Simulation summary

compound	symmetry	case	theory	result
BaIrRh2In4	R-3m	(10-10) surface, 5.2 Å film	DFT-LDA	near-Fermi-level density of states (DOS, window half-width ≈ 0.2 eV) 0.508 states/eV per atom
tetragonal MoGeSi	#129	(101) face, t_film = 12.4 Å	HSE06 hybrid DFT	work function Φ 4.91 eV
Hf2SnSe6	-	Pb on the Sn site (Pb_Sn) in a sheet, 1 in every 4 substituted	sX-LDA	conduction band minimum below the vacuum level 6.21 eV
rhombohedral Al8C3N4	#166	Mg on the Al site (Mg_Al) (next to 3 C), 1 in every 24 substituted	v2-sregTM	near-Fermi-level density of states (DOS, window half-width ≈ 0.4 eV) 0.130 states/eV per atom
delafossite ScAgO2	#166	-	r2SCAN meta-GGA	E_form -2.51 eV atom⁻¹
tetragonal Ge3C2	#119	neutral Ge vacancy (V_Ge) (site 4 of 4), calculated in a cell of 50 atoms	DFT-LDA	near-Fermi-level density of states (DOS, window half-width ≈ 0.4 eV) 0.007 states/eV per atom
tetragonal Y3AgZn2	#123	(101) face, t_film = 13.4 Å	DFT (PBEsol)	γ_surf 1.40 J/m2
TiSiC2	Pmc21	(110) surface, 11.4 Å film	PET-MAD-S 1.6 (machine-learned potential)	γ_surf 2.08 J/m2